DFT results

monoclinic Ca3EuV4O12 [#6] by r²SCAN+U => density of states at the Fermi level 0.25 per eV per atom
monoclinic Ni8Pt2Si [#12] by r2SCAN => calculated bandgap energy 0.00 eV
orthorhombic Sc6Ni5Sn [#65] by r2SCAN => EFG tensor eigenvalue V_zz for Sn 1.67 ×10²¹ V/m², electric field gradient asymmetry η at the tin nucleus 0.34
tetragonal Mg3Si2 [#96] by r2SCAN => Si 3p partial density of states at the Fermi level per eV per Si atom 0.30
orthorhombic Ca2SnSe4 [#65] by r²SCAN+rVV10 => electron mass parallel to the c-axis 0.25 mₑ, effective electron mass in the b direction 0.30 mₑ, electron effective mass along a 0.39 mₑ
rhombohedral Mg3SnCl8 [#166] by r²SCAN+rVV10 => E_f -1.92 eV/atom
orthorhombic Pd5In6 [#71] by r2SCAN => Pd 4d partial density of states at the Fermi level per eV per Pd atom 0.18, In 5s partial density of states at the Fermi level per eV per In atom 0.066, In 5p partial density of states at the Fermi level per eV per In atom 0.28
trigonal Rb2PtC2 [#164] by r²SCAN shifted to the HSE06 gap => refractive index perpendicular to the c axis at 589 nm 2.04, refractive index at 589 nm for light polarized along c 5.03